compound, space group, method, energy of formation [eV per atom]
Zn11Ni9Al2O22(OH)2, "C2/m, no. 12", r2SCAN+U, -1.57
Ba3ScNbO6Br, "P4/nmm, no. 129", r2SCAN+rVV10, -3.21
tantalum platinum carbide (Ta2Pt2C), "P-3m1, no. 164", r2SCAN, -0.57
potassium niobium selenide (K2Nb3Se6), "P6_3/mcm, no. 193", r2SCAN, -1.21
Ca5Al2Si2N8, "Pbcn, no. 60", r2SCAN, -1.43
Rb2Li4VSbS8, "P-42m, no. 111", r2SCAN+rVV10, -1.14
Ca-Cu-Ga compound Ca2Cu2Ga, "Immm, no. 71", r2SCAN, -0.30
TaRu2, Pnma, r2SCAN, -0.32